Relaxed structures from a DFT study of Si on C's site near the interface of SiO2 on 4H-SiC(1-100)

They can include metastable forms and reference structures, such as a clean host or a free molecule. Learned potentials proposed many of the starting structures, and made any amorphous part.

A periodic cell (C159H8O138Si225), relaxed in HSE06:
530
Lattice="12.3112 10.0772 0 -12.3112 10.0772 0 -0.1149 0.7693 25.09" pbc="T T T"
Si -4.681 5.167 0.194
Si 4.534 5.281 0.186
C -4.542 7.073 0.202
C 7.769 7.071 0.208
C -7.698 7.194 0.165
C 1.497 7.185 0.25
C 4.614 7.194 0.162
H -9.267 10.029 0.185
H 3.043 10.031 0.184
Si -4.684 15.243 0.199
Si 4.533 15.358 0.183
Si 1.486 5.295 0.328
Si 1.485 15.372 0.327
C 1.497 17.262 0.252
Si -1.557 5.146 0.365
C -1.564 7.038 0.374
Si -1.557 15.222 0.368
C -1.564 17.114 0.377
Si 3.034 2.786 1.135
C -3.154 4.542 1.139
Si -9.247 7.763 1.14
Si -6.139 7.771 1.062
Si 3.064 7.764 1.137
Si 6.173 7.772 1.06
Si 6.103 12.77 1.148
Si 3.033 12.864 1.131
C -3.155 14.619 1.141
C -6.232 14.654 1.063
C 6.081 14.655 1.059
Si -0.011 2.65 1.17
Si -3.121 2.697 1.238
C -0.005 4.537 1.185
C 3.041 4.68 1.195
Si -3.093 7.758 1.204
Si -0.025 7.761 1.19
Si 9.219 7.757 1.209
C -9.261 9.631 1.208
C -0.07 9.64 1.206
C 3.05 9.632 1.207
C -6.136 9.655 1.173
C -3.113 9.654 1.193
C 6.175 9.656 1.172
C 9.197 9.653 1.195
Si -0.01 12.727 1.17
Si -6.209 12.769 1.15
Si -3.121 12.775 1.24
C -0.005 14.614 1.186
C 3.041 14.757 1.194
Si -0.025 17.838 1.192
C -0.07 19.716 1.208
C 1.535 2.088 2.038
Si -7.711 10.281 2.031
Si 1.506 10.273 2.05
Si 4.6 10.283 2.029
C -7.754 12.179 2.012
C 1.535 12.166 2.038
C 4.557 12.181 2.01
C -1.563 2.081 2.08
Si -10.805 10.272 2.05
Si -4.64 10.268 2.101
Si -1.583 10.265 2.105
Si 7.67 10.268 2.1
Si 10.728 10.264 2.106
C -4.673 12.164 2.078
C -1.563 12.159 2.081
C 7.638 12.164 2.077
Si -6.195 5.219 2.879
Si -3.127 5.213 2.921
Si 6.115 5.218 2.881
C -6.157 7.118 2.858
C -0.022 7.103 2.947
C 3.06 7.141 2.923
C 6.157 7.118 2.854
Si -3.127 15.29 2.923
C -0.021 17.179 2.949
C 3.06 17.217 2.925
Si -0.024 5.202 2.955
Si 3.051 5.253 2.955
C -3.102 7.109 2.95
Si -0.024 15.28 2.956
Si 3.051 15.33 2.955
C -3.098 17.186 2.956
Si -1.565 2.705 3.838
Si 1.518 2.708 3.82
C -4.663 4.596 3.806
C -1.58 4.592 3.819
C 1.516 4.598 3.845
C 4.59 4.601 3.809
Si -4.644 7.737 3.815
Si -1.564 7.734 3.832
Si 1.517 7.75 3.823
Si 7.669 7.737 3.815
Si -7.702 7.754 3.785
Si 4.614 7.755 3.777
C -10.806 9.636 3.826
C -7.71 9.642 3.809
C 1.505 9.638 3.827
C 4.601 9.644 3.807
Si -7.735 12.788 3.801
Si -4.655 12.785 3.835
Si -1.566 12.783 3.839
Si 1.518 12.787 3.819
Si 4.576 12.79 3.8
Si 7.656 12.785 3.834
C -4.663 14.673 3.807
C -1.58 14.67 3.82
C 1.516 14.676 3.846
C 4.591 14.68 3.808
Si -1.559 17.811 3.839
Si 1.518 17.825 3.826
C -4.638 9.625 3.854
C -1.572 9.623 3.859
C 7.673 9.625 3.854
C 10.74 9.622 3.859
Si -0.027 0.185 4.723
C -0.026 2.082 4.709
Si -9.258 10.261 4.699
Si -6.183 10.266 4.711
Si -3.103 10.261 4.739
Si -0.028 10.267 4.723
Si 3.054 10.267 4.698
Si 6.128 10.267 4.711
Si 9.208 10.261 4.736
C -9.262 12.157 4.699
C -6.195 12.159 4.694
C -3.107 12.158 4.721
C -0.026 12.163 4.71
C 3.049 12.162 4.699
C 6.116 12.16 4.693
C 9.204 12.159 4.719
Si -4.649 5.228 5.588
Si -1.572 5.226 5.596
Si 1.508 5.227 5.617
Si 4.591 5.229 5.582
C -7.709 7.125 5.57
C -4.643 7.12 5.591
C -1.573 7.117 5.597
C 1.514 7.124 5.604
C 4.611 7.126 5.556
C 7.672 7.12 5.59
Si -4.65 15.305 5.587
Si -1.574 15.306 5.596
Si 1.508 15.307 5.617
Si 4.593 15.308 5.582
C -1.563 17.194 5.607
C 1.514 17.199 5.606
Si -0.032 2.705 6.481
C -3.104 4.598 6.482
C -0.041 4.595 6.497
C 3.054 4.595 6.492
Si -6.178 7.747 6.47
Si -3.105 7.746 6.49
Si -0.044 7.746 6.478
Si 3.076 7.746 6.454
Si 6.138 7.748 6.47
C -9.26 9.626 6.475
C -6.178 9.635 6.481
C -3.096 9.635 6.508
C -0.029 9.638 6.497
C 3.049 9.639 6.476
C 6.133 9.636 6.482
C 9.216 9.634 6.503
Si -9.268 12.78 6.468
Si -6.187 12.784 6.46
Si -3.101 12.785 6.493
Si -0.036 12.794 6.48
Si 3.047 12.793 6.466
Si 6.126 12.784 6.459
Si 9.212 12.786 6.491
C -6.19 14.672 6.464
C -3.106 14.673 6.48
C -0.044 14.68 6.494
C 3.057 14.68 6.492
C 6.122 14.671 6.464
Si -3.1 17.823 6.485
Si -0.03 17.817 6.498
Si 3.062 17.817 6.477
C -0.031 19.703 6.493
C 1.499 2.057 7.34
C -7.723 12.156 7.326
C 1.498 12.183 7.346
C 4.588 12.16 7.326
C 7.666 12.16 7.35
C -1.559 2.09 7.394
Si -10.803 10.25 7.364
Si -7.722 10.26 7.351
Si -4.639 10.267 7.372
Si -1.558 10.27 7.4
Si 1.509 10.301 7.359
Si 4.59 10.265 7.355
Si 7.674 10.267 7.368
Si 10.754 10.267 7.392
C -4.648 12.16 7.353
C -1.559 12.169 7.397
C -6.172 7.118 8.236
C -0.061 7.122 8.249
C 3.089 7.12 8.224
C 6.15 7.122 8.24
Si -6.19 15.307 8.23
Si 6.122 15.304 8.23
Si -3.101 5.234 8.261
Si -0.044 5.223 8.282
Si 3.05 5.219 8.279
C -3.105 7.126 8.268
Si -3.102 15.307 8.258
Si -0.05 15.304 8.278
Si 3.053 15.301 8.278
C -3.094 17.199 8.257
C -0.036 17.195 8.28
C 3.06 17.194 8.263
Si 1.518 7.829 8.978
Si 1.487 2.656 9.105
C 1.49 4.525 9.119
C -4.654 4.599 9.091
Si -7.694 7.731 9.134
Si 4.631 7.738 9.144
Si -4.647 7.753 9.145
Si 7.687 7.752 9.14
C -10.81 9.625 9.148
C -7.716 9.613 9.114
C -4.633 9.638 9.143
C 4.601 9.621 9.124
C 7.686 9.637 9.139
C 1.503 9.696 9.134
Si -7.721 12.784 9.078
Si -4.652 12.789 9.12
Si 1.487 12.776 9.127
Si 4.594 12.787 9.077
Si 7.666 12.789 9.116
C -4.656 14.676 9.091
C 1.488 14.666 9.146
Si 1.512 17.818 9.144
Si -1.557 2.714 9.183
C -1.582 4.612 9.213
C 4.608 4.601 9.165
Si -1.589 7.753 9.191
C -1.558 9.642 9.184
C 10.759 9.634 9.168
Si -1.56 12.794 9.185
C -1.584 14.685 9.207
C 4.608 14.675 9.164
Si -1.576 17.824 9.174
C -9.256 12.111 9.91
C 3.056 12.13 9.914
Si -9.25 10.218 10.001
Si 3.075 10.233 10.022
Si -6.189 10.266 9.987
Si 6.138 10.272 9.99
Si 9.224 10.275 10.039
C -6.206 12.15 9.957
C -3.118 12.165 10.017
C 6.112 12.154 9.951
C 9.197 12.159 10.014
C -0.019 2.083 10.102
Si -3.102 10.283 10.051
Si -0.036 10.276 10.102
C -0.018 12.181 10.114
Si -0.024 20.338 10.08
Si -4.669 5.239 10.836
Si -4.66 15.316 10.835
Si 1.471 4.989 10.933
C -7.664 7.114 10.918
C -4.677 7.138 10.925
C 4.764 7.118 10.928
C 7.729 7.136 10.919
Si 1.479 15.314 10.911
C 1.515 17.202 10.92
Si 4.661 5.217 10.979
Si -1.608 5.252 11.026
C -1.702 7.156 11.001
Si -1.593 15.337 11.011
Si 4.643 15.301 10.974
C -1.584 17.227 10.977
Si 1.517 7.155 11.055
Si -9.255 12.733 11.62
Si 3.037 12.787 11.609
C -6.184 9.678 11.749
Si -6.251 12.749 11.713
Si 6.076 12.772 11.699
C 3.029 14.672 11.739
C 3.08 4.526 11.766
C -3.202 4.56 11.779
Si -6.169 7.807 11.822
Si 6.255 7.817 11.814
C -9.241 9.563 11.782
C 3.135 9.627 11.842
C -3.111 9.717 11.847
C 6.161 9.694 11.758
C 9.232 9.692 11.825
Si -3.117 12.782 11.783
Si 9.207 12.759 11.787
C -6.1 14.622 11.847
C 6.207 14.638 11.844
C -3.195 14.655 11.773
Si -0.025 17.835 11.799
Si 3.098 17.773 11.759
Si -0.042 2.704 11.933
Si -3.217 7.833 11.867
C -0.081 9.696 11.943
Si -0.019 12.84 11.929
C -0.048 14.732 11.922
Si -3.105 17.896 11.861
C -0.016 19.696 11.881
C -0.091 4.576 11.953
Si -0.31 7.847 12.005
Si 3.391 7.765 11.968
C 1.606 2.037 12.649
C -7.792 12.139 12.61
C -4.713 12.207 12.631
C 4.532 12.219 12.591
C 7.603 12.204 12.625
C -1.598 2.053 12.72
Si -10.74 10.209 12.688
Si 1.571 10.227 12.708
Si -7.723 10.258 12.651
Si -4.686 10.343 12.667
Si 7.67 10.34 12.661
Si 4.64 10.35 12.667
C 1.615 12.136 12.655
C -1.602 12.224 12.729
Si 10.762 10.271 12.797
Si -1.596 10.37 12.827
O -3.619 4.952 13.13
O -3.62 15.03 13.127
O 3.263 17.012 13.215
O -0.08 17.18 13.3
Si 3.049 5.351 13.448
O 3.626 6.877 13.351
O -0.421 7.06 13.445
O 6.455 7.515 13.438
Si 2.975 15.425 13.44
O -5.979 7.515 13.455
O -3.409 7.583 13.496
Si -5.159 14.531 13.506
Si 7.153 14.528 13.506
O -3.287 17.65 13.496
Si 0.033 5.495 13.615
Si 0.071 15.587 13.61
H -1.651 2.46 13.738
H -1.683 12.651 13.737
O 2.09 2.538 13.927
O 2.129 12.613 13.932
O -4.997 12.922 13.867
O 7.322 12.919 13.863
H -7.689 9.779 14.046
O 1.574 5.45 14.083
H 4.695 9.89 14.07
Si -8.577 12.832 14.132
Si 3.765 12.886 14.121
O -10.564 9.705 14.218
O -4.75 9.742 14.183
O 1.729 9.695 14.228
O 7.654 9.736 14.177
O 1.552 15.33 14.183
Si -4.713 8.115 14.332
Si 7.711 8.109 14.323
O 3.986 14.509 14.327
O 3.962 4.367 14.37
O 10.841 9.813 14.372
O -1.528 9.884 14.394
O -0.859 4.925 14.828
O -5.7 5.117 14.836
O -5.687 15.205 14.839
O -0.927 15.168 14.806
O -8.155 12.124 15.494
O 4.196 12.182 15.481
Si 1.743 9.004 15.685
O 2.821 17.807 15.744
Si 1.787 19.063 15.662
O 2.758 7.736 15.77
O -4.698 7.836 15.923
O 7.688 7.829 15.914
Si -1.156 9.431 15.91
Si -1.098 19.471 15.897
O 0.211 8.553 15.967
O 0.263 18.583 15.953
Si -0.953 4.626 16.407
O -1.285 13.166 16.445
Si -0.975 14.753 16.368
Si -6.214 15.232 16.362
Si 6.121 15.226 16.372
O -1.307 3.057 16.541
O -7.211 6.403 16.487
O 5.06 6.399 16.456
O -2.384 8.671 16.596
O -2.325 18.737 16.616
O -10.003 10.08 16.749
Si -8.306 7.516 16.844
Si 3.975 7.517 16.834
O 2.279 10.103 16.758
O -0.837 10.69 16.85
O 11.549 10.665 16.814
Si -8.103 12.893 16.918
Si 4.201 12.916 16.922
O -6.815 13.841 16.923
O 5.489 13.863 16.967
O 2.974 3.834 17.138
O -2.148 5.448 17.099
O -7.666 9.011 17.105
O 4.616 9.016 17.08
O 2.955 13.924 17.12
O 0.448 14.996 17.14
O -2.191 15.506 17.097
O 0.471 4.889 17.167
O -4.841 5.223 17.202
Si -3.831 8.346 17.233
Si 8.529 8.347 17.238
O -4.897 15.348 17.241
Si -0.591 1.991 17.515
Si -0.624 12.118 17.484
O 0.958 2.39 17.739
Si -8.7 10.136 17.722
Si 3.595 10.144 17.715
O 0.929 12.493 17.716
Si 1.526 13.994 17.847
Si 1.55 3.891 17.872
O -8.1 11.628 17.934
O 4.192 11.637 17.919
Si -3.496 5.516 17.993
O -4.546 9.628 17.975
O 7.803 9.632 17.965
Si -3.526 15.598 18.005
O 3.262 7.101 18.231
O 3.26 17.179 18.225
O -3.657 7.122 18.316
O -3.636 17.207 18.333
O -1.281 12.261 18.944
O -1.239 2.087 18.979
O -3.423 4.359 19.145
O -3.459 14.436 19.15
O -9.111 9.593 19.192
O 3.202 9.596 19.188
O 1.812 4.303 19.406
O 1.789 14.398 19.386
Si -4.305 10.2 19.508
Si 8.024 10.204 19.503
Si -8.974 8.016 19.562
Si 3.34 8.02 19.563
O -2.733 9.789 19.635
O 9.593 9.795 19.649
O -4.436 11.859 19.79
O 7.892 11.864 19.782
O -7.499 7.768 20.16
O 4.815 7.775 20.16
Si -3.775 13.326 20.321
Si 8.558 13.328 20.315
O -0.613 8.174 20.366
O -0.613 18.252 20.371
O 2.084 7.629 20.471
O -5.309 9.314 20.479
O 7.009 9.318 20.465
Si -1.046 12.259 20.545
O 2.082 17.699 20.471
Si -1.028 2.156 20.578
Si -1.644 9.385 20.754
Si -1.643 19.456 20.775
Si 1.205 4.338 20.9
Si 1.197 14.422 20.887
O -0.791 10.737 21.044
O 0.178 13.179 21.044
O -2.412 2.8 21.103
O 0.19 3.092 21.062
O 0.405 5.747 21.065
Si 0.617 7.356 21.078
Si -6.209 8.068 21.078
Si 6.108 8.076 21.074
O 11.521 10.721 21.111
O -2.428 12.88 21.104
O 0.397 15.828 21.068
Si 0.617 17.434 21.082
O -5.384 6.68 21.255
O 6.931 6.686 21.258
O -4.549 14.262 21.439
O 7.782 14.266 21.429
O 2.438 4.147 21.965
O -2.63 8.978 21.959
O 9.666 8.96 21.96
O 2.429 14.228 21.956
Si -4.513 5.649 22.168
Si -4.523 15.723 22.174
O -3.076 6.43 22.356
O -3.08 16.492 22.368
O -6.828 8.351 22.536
O 5.489 8.363 22.532
O 0.633 7.902 22.586
O 0.634 17.981 22.588
Si -2.937 7.892 23.078
O -9.372 8.982 23.138
O 2.939 8.981 23.136
Si -2.941 17.956 23.085
Si 2.747 4.512 23.51
Si 2.742 14.59 23.503
Si -7.835 8.936 23.628
Si 4.478 8.939 23.626
O -4.992 5.467 23.72
Si 1.41 8.797 23.659
O -11.543 10.306 23.707
O 0.765 10.305 23.701
O -5.005 15.546 23.725
Si 1.411 18.875 23.663
O 4.095 5.421 23.769
O -7.336 10.497 23.755
O 4.971 10.5 23.757
O 4.091 15.5 23.765
O 1.462 5.423 23.922
O -4.309 8.238 23.919
O 8.001 8.232 23.925
O 10.496 10.946 23.916
O -4.659 10.98 23.879
O -1.815 10.95 23.912
O 7.651 10.977 23.88
O 1.459 15.502 23.921
H -1.621 5.5 24.045
H -1.62 15.575 24.048
O -1.665 8.114 24.061
O -1.667 18.186 24.062
Si -0.327 1.038 24.584
O 2.863 3.266 24.581
Si -0.327 11.116 24.582
Si -6.133 11.197 24.572
Si 6.178 11.198 24.571
Si -3.238 11.287 24.62
Si 9.073 11.285 24.621
O 2.86 13.345 24.576
O -0.091 2.655 24.783
O -0.09 12.732 24.783
O -6.347 12.803 24.763
O 5.966 12.804 24.761
O -3.227 12.906 24.83
O 9.083 12.904 24.83
